Computed values

| Crystal | System | Functional | Remark | Result |
|---|---|---|---|---|
| first transition state in the aqueous cleavage of the P-O bond of PH(O)(OCH2CH3)-OCH2CH3 by acid hydrolysis with H3O⁺ | 3 further explicit waters, etchant at 1 mol/L, associative path; at this point: P-O forms and 2 H transfers | B3LYP-D4/C-PCM | - | length of the P–O bond to the leaving group 1.586 Å; magnitude of the imaginary wavenumber 103 1/cm; phosphorus–oxygen separation along the forming bond 2.093 Å; bond angle between the attacking and departing groups 81 ° |
| gaseous MgBr2 | name: magnesium dibromide | binary-encounter-Bethe (BEB) theory on G0W0 levels//ωB97X-D3(BJ) | not checked against measurements | electron energy E_max at peak ionization cross section 56 eV |